Computed values

According to HSE06+D3(BJ), C16H12N2O8PtS4 (No. 2) (at 4 GPa) (remark: doubtful: the cell isn't fully relaxed) has a lowest optical phonon frequency at Γ (imaginary shown as negative) of 71.85 cm⁻¹.

According to PBEsol, LaPdAl intermetallic (No. 12) has a lowest optical phonon frequency at Γ (imaginary shown as negative) of 70.14 cm⁻¹.

According to PET-OMat-S+D3(BJ) (machine-learned potential), calcium vanadium iodide (CaVI4) (No. 10) has a lowest optical phonon frequency at Γ (imaginary shown as negative) of 57.42 cm⁻¹.

At the MACE-MPA-0 (machine-learned potential) level, Co3IrNi4 (P4/mmm) shows a lowest optical phonon frequency at Γ (imaginary shown as negative) of 70.44 cm⁻¹.

At the PET-OMat-S (machine-learned potential) level, Y2Al3 intermetallic (No. 63) shows a lowest optical phonon frequency at Γ (imaginary shown as negative) of 69.28 cm⁻¹.

At the PET-OMAD-S (machine-learned potential) level, calcium aluminum gallium telluride (Ca2Al3GaTe8) (No. 5) (remark: doubtful: it relaxed to a cell whose proportions differ from the given one's by over 8%) shows a lowest optical phonon frequency at Γ (imaginary shown as negative) of 28.85 cm⁻¹.

According to PBEsol, TiCo3B2 (P6/mmm) has a lowest optical phonon frequency at Γ (imaginary shown as negative) of 85.80 cm⁻¹.

According to PET-OMat-S (machine-learned potential), Sc2MnRh3 intermetallic (No. 65) has a lowest optical phonon frequency at Γ (imaginary shown as negative) of 102.6 cm⁻¹.

According to r2SCAN, Pt4NiHg intermetallic (No. 123) has a lowest optical phonon frequency at Γ (imaginary shown as negative) of 49.89 cm⁻¹.

According to PET-OMat-S (machine-learned potential), molybdenum tungsten oxide (MoWO5) (No. 38) has a lowest optical phonon frequency at Γ (imaginary shown as negative) of 80.13 cm⁻¹.

According to PET-OMAD-S (machine-learned potential), strontium yttrium selenide (SrY4Se5) (No. 166) has a lowest optical phonon frequency at Γ (imaginary shown as negative) of 59.65 cm⁻¹.

At the PET-OMat-S (machine-learned potential) level, La2Co4MgZn intermetallic (No. 38) shows a lowest optical phonon frequency at Γ (imaginary shown as negative) of 40.15 cm⁻¹.

At the SevenNet-0 (machine-learned potential) level, magnesium lanthanum tungsten oxide (Mg2LaWO6) (No. 146) shows a lowest optical phonon frequency at Γ (imaginary shown as negative) of -295.8 cm⁻¹.

At the PBEsol level, yttrium platinum boride (YPt2B2) (No. 70) shows a lowest optical phonon frequency at Γ (imaginary shown as negative) of 31.67 cm⁻¹.

According to SevenNet-l3i5 (machine-learned potential), SrScAg2Ga2 intermetallic (No. 164) has a lowest optical phonon frequency at Γ (imaginary shown as negative) of 63.58 cm⁻¹.

According to SevenNet-l3i5 (machine-learned potential), Pd2Sn3 intermetallic (No. 194) has a lowest optical phonon frequency at Γ (imaginary shown as negative) of 26.92 cm⁻¹.

At the MACE-MPA-0+D3(BJ) (machine-learned potential) level, BaB2HfO6 (No. 148) shows a lowest optical phonon frequency at Γ (imaginary shown as negative) of 74.15 cm⁻¹.

According to PET-OMAD-S (machine-learned potential), Ta5Hf3 intermetallic (No. 123) has a lowest optical phonon frequency at Γ (imaginary shown as negative) of 36.83 cm⁻¹.

At the PBEsol level, cesium potassium osmium oxide (CsKOsO4) (No. 82) shows a lowest optical phonon frequency at Γ (imaginary shown as negative) of 59.02 cm⁻¹, an average ε_∞ of 2.536 and a polarization-averaged long-wavelength refractive index of 1.593.

According to PBEsol, barium aluminum germanide (BaAlGe) (No. 187) has a lowest optical phonon frequency at Γ (imaginary shown as negative) of 48.73 cm⁻¹.

At the PET-OMat-S (machine-learned potential) level, Mn3GeTe4 (No. 121) (remark: not the ground state) shows a lowest optical phonon frequency at Γ (imaginary shown as negative) of 50.99 cm⁻¹.

At the SevenNet-0 (machine-learned potential) level, cobalt iridium germanide (Co6IrGe4) (No. 156) shows a lowest optical phonon frequency at Γ (imaginary shown as negative) of 28.56 cm⁻¹.

At the MACE-MPA-0 (machine-learned potential) level, Zr2AlO (P63/mmc) (remark: doubtful: it relaxed to a cell whose proportions differ from the given one's by over 8%) shows a lowest optical phonon frequency at Γ (imaginary shown as negative) of 72.90 cm⁻¹.

At the SevenNet-l3i5 (machine-learned potential) level, Fe3Zn (Fm-3m) shows a lowest optical phonon frequency at Γ (imaginary shown as negative) of 92.99 cm⁻¹.

At the PBEsol level, Ag2BiSbO4 (C2) shows a lowest optical phonon frequency at Γ (imaginary shown as negative) of 27.11 cm⁻¹.

According to PET-OMAD-S (machine-learned potential), CdZrCu4 intermetallic (No. 216) has a lowest optical phonon frequency at Γ (imaginary shown as negative) of 101.5 cm⁻¹.

According to PBEsol, barium tin telluride (Ba2SnTe3) (No. 164) has a lowest optical phonon frequency at Γ (imaginary shown as negative) of 39.69 cm⁻¹.

At the PET-OMat-S (machine-learned potential) level, YCoIn (C2/m) shows a lowest optical phonon frequency at Γ (imaginary shown as negative) of 74.54 cm⁻¹.

According to PET-OMat-S (machine-learned potential), Sc4AgNi2Li (R-3m) has a lowest optical phonon frequency at Γ (imaginary shown as negative) of 71.82 cm⁻¹.

According to PBEsol, Sr2Hg2InGa5 intermetallic (No. 5) has a lowest optical phonon frequency at Γ (imaginary shown as negative) of 38.68 cm⁻¹.

According to MACE-MPA-0 (machine-learned potential), CoAu5In2 (Pmm2) has a lowest optical phonon frequency at Γ (imaginary shown as negative) of 38.97 cm⁻¹.

According to PET-OMat-S (machine-learned potential), strontium silver tin selenide (SrAg2SnSe4) (No. 121) has a lowest optical phonon frequency at Γ (imaginary shown as negative) of -40.25 cm⁻¹.